DFT results

| compound | system | method | remark | screening function χ at an internuclear separation of 2 Å |
|---|---|---|---|---|
| single gas-phase pair of neutral Cr and Mo atoms | interaction energy as a fraction of the bare internuclear repulsion, lowest state identified | scalar-relativistic r2SCAN | not checked against measurements | -0.000180 |